Calculated properties

When the (0001) surface plane of hexagonal YAuS₂ [P6₃/mmc] is calculated with band alignment (HSE06, as a correction to r2SCAN+rVV10), the HSE06 barrier height min(Φe, Φh) from TiO₂ (rutile) is -2.15 eV, the electron barrier height Φe from rutile-phase TiO₂ at the lowest-energy face calculated with HSE06 is 1.35 eV and the HSE06 hole injection barrier from rutile TiO₂ is -2.15 eV. We ran band alignment (HSE06, as a correction to r2SCAN+rVV10) on the (110) surface plane of tetragonal CuAlSiTe₄ [I4̄] and found that its HSE06 barrier height min(Φe, Φh) from TiO₂ (rutile) is -2.51 eV, its electron barrier height Φe from rutile-phase TiO₂ at the lowest-energy face calculated with HSE06 is 0.72 eV and its HSE06 hole injection barrier from rutile TiO₂ is -2.51 eV.